First-principles data

Task: estimate the r2SCAN+rVV10 result for Ga2TeS2 [Cc].
Answer: computed direct gap Eg^dir 2.17 eV and bandgap calculated with spin–orbit coupling (SOC) 2.12 eV

Task: estimate the HSE06 result for Y5ScN6 [C2/m].
Answer: computed direct gap Eg^dir 1.58 eV and bandgap calculated with spin–orbit coupling (SOC) 1.05 eV